With PBEsol, we obtain for CrV (Imma) a DOS near EF (about ±0.2 eV) of 0.813 states/eV per atom and an average band velocity magnitude at EF of 4.152 10⁵ m/s.